Computed values

With rSCAN, we obtain for YGa3 (Pm-3m) a computed band gap E$_g$ of 0.0 eV.